First-principles data

Formula	Case	Functional	Remark	Quadrupole coupling C_Q of ¹¹⁵In [MHz]	Field-gradient asymmetry η
underdense amorphous InGaZnO₄ of density 5.53 g/cm³	In atom (with a share of the trapped electrons; neighbours O at 2.18, 2.18, 2.22, 2.28 and 2.46 Å; nearest metal Zn at 2.89 Å; 3.85 Å from the defect) at interstitial H (charge -1; as a hydroxyl; nearest metals Ga at 2.3 Å, Zn at 2.4 Å, Zn at 2.7 Å, Ga at 2.8 Å and In at 2.9 Å)	HSE06 on r²SCAN geometries	such values missed their lab check, which had only other elements; a learned potential made the glass; metals trap two of the electrons, and in HSE06 such forms are almost never as stable as charge +1	216	0.18